Computed values

r²SCAN predicts that Ba2MnTiO6 (R3m) has a net magnetic moment μ of 0.0 μB per atom.

HSE gives CdNi2O4 (I41/amd) a formation energy of -1.1 eV atom⁻¹.

r²SCAN gives a monoclinic CaGa2O4(110) slab a surface energy σ of 1.2 J m⁻².

r2SCAN+rVV10 gives Ni23Ge6Te4 (Amm2) a net magnetic moment μ of 0.0 μB per atom.